{"compound": "CsHgTeF", "space_group": "#36", "method": "r²SCAN+rVV10", "energy of formation [eV/atom]": -1.46}
{"compound": "NdTaO₄", "space_group": "#4", "method": "r²SCAN", "energy of formation [eV/atom]": -3.47}
{"compound": "Hf2TiS6", "space_group": "P-31m", "method": "r²SCAN+rVV10", "energy of formation [eV/atom]": -1.70}
{"compound": "Y2Al", "space_group": "Pnma", "method": "GGA-PBEsol", "energy of formation [eV/atom]": -0.32}
{"compound": "Sc2InTi2N3", "space_group": "P3m1", "method": "GGA-PBEsol", "energy of formation [eV/atom]": -1.62}
{"compound": "BaPd₃Zn₂", "space_group": "#65", "method": "r²SCAN", "energy of formation [eV/atom]": -0.57}
{"compound": "K₂S₂O₆", "space_group": "#150", "method": "r²SCAN", "energy of formation [eV/atom]": -1.78, "experiment": "formation enthalpy = -413.6 kcal/mol (trigonal)"}
{"compound": "CaNiGa₂", "space_group": "#63", "method": "GGA-PBEsol", "energy of formation [eV/atom]": -0.53}
{"compound": "Mg₂Ti₂CO₃", "space_group": "#166", "method": "r²SCAN", "energy of formation [eV/atom]": -2.46}
{"compound": "3R-Lu₂CCl₂", "method": "r²SCAN+D4", "energy of formation [eV/atom]": -1.87}
{"compound": "PbZrBr2", "space_group": "P-3m1", "method": "r²SCAN+rVV10", "energy of formation [eV/atom]": -1.06}
{"compound": "Na₅Mg₇Ag₂Sb₇", "space_group": "#6", "method": "r²SCAN", "energy of formation [eV/atom]": -0.52}
{"compound": "PbHo2S4", "space_group": "Pnma", "method": "r²SCAN+rVV10", "energy of formation [eV/atom]": -1.93}
{"compound": "UReB2", "space_group": "Pnma", "method": "r²SCAN", "energy of formation [eV/atom]": -0.48}
{"compound": "Ca₃BN₄", "space_group": "#65", "method": "GGA-PBEsol", "energy of formation [eV/atom]": -0.95}
{"compound": "Y₂RuGe₂", "space_group": "#12", "method": "r²SCAN", "energy of formation [eV/atom]": -0.88}
{"compound": "YCuSnS₃", "space_group": "#63", "method": "r²SCAN", "energy of formation [eV/atom]": -1.19}
{"compound": "LuAgS2", "space_group": "Pnma", "method": "r²SCAN", "energy of formation [eV/atom]": -1.51}
{"compound": "RaAg₂S₂", "space_group": "#164", "method": "r²SCAN", "energy of formation [eV/atom]": -0.97}
{"compound": "Ag₂InAlTe₄", "space_group": "#82", "method": "r²SCAN+rVV10", "energy of formation [eV/atom]": -0.36}
{"compound": "ScZnAl", "space_group": "#74", "method": "r²SCAN", "energy of formation [eV/atom]": -0.47}
{"compound": "KBi(CO₃)₂", "space_group": "#15", "method": "HSE06", "energy of formation [eV/atom]": -1.52}
{"compound": "Mg₂IrH₆", "space_group": "#225", "method": "r²SCAN", "energy of formation [eV/atom]": -0.29}
{"compound": "LiSnSb", "space_group": "#216", "method": "r²SCAN", "energy of formation [eV/atom]": -0.21}
{"compound": "BaPt₂P₂", "space_group": "#123", "method": "r²SCAN+rVV10", "energy of formation [eV/atom]": -0.85}
{"compound": "NaMnSb", "space_group": "#63", "method": "r²SCAN+rVV10", "energy of formation [eV/atom]": -0.43}
{"compound": "LiMgRuGa", "space_group": "F-43m", "method": "GGA-PBE", "energy of formation [eV/atom]": -0.23}
{"compound": "KPdH₄", "space_group": "#123", "method": "r²SCAN+rVV10", "energy of formation [eV/atom]": -0.20}
{"compound": "LiIrS2", "space_group": "R-3m", "method": "r²SCAN", "energy of formation [eV/atom]": -0.83}
{"compound": "α-ZrNCl", "method": "rev-vdW-DF2", "energy of formation [eV/atom]": -1.97}
{"compound": "ScTcB₂", "space_group": "#109", "method": "r²SCAN", "energy of formation [eV/atom]": -0.69}
{"compound": "RaBaZnN₂", "space_group": "#123", "method": "r²SCAN+rVV10", "energy of formation [eV/atom]": -0.57}